Computed values

Within ωB97X-D3(BJ), the transition state for the gas-phase protolysis reaction SiH₂I₂ + (CH₃)₂NNH₂ → SiHI₂NHN(CH₃)₂ + H₂ (singlet pathway) is found to have a magnitude of the imaginary vibrational frequency of 1547 cm-1, a d(Si–H) of the additional bond between the reactants of 1.85 angstrom, a Mayer bond index of the additional Si–H bond joining the two reactants of 0.20 and a Hirshfeld charge of the first reactant fragment of -0.18 e.
Within ωB97X-D3(BJ), the transition state of the gas-phase protolysis Ta(CH3O)2(OH)3 + H2O → Ta(CH3O)(OH)4 + CH3OH (singlet path) is found to have a magnitude of the imaginary vibrational frequency of 863 cm-1 and a Hirshfeld charge of the first reactant fragment of 0.01 e.